Calculated properties

cubic tantalum carbide (Fm-3m), pure shear stress on the (111) plane in the [11-2] direction / r2SCAN (remark: past the first instability in r2SCAN) / length of the most stretched Ta–C bond at 14% shear strain 2.310 angstrom / length of the most stretched Ta–C bond at 17.5% shear strain 2.335 angstrom / length of the most stretched Ta–C bond at 21% shear strain 2.362 angstrom / length of the most stretched Ta–C bond at 24.5% shear strain 2.389 angstrom / length of the most stretched Ta–C bond at 28% shear strain 2.418 angstrom / length of the most stretched Ta–C bond at 31.5% shear strain 2.450 angstrom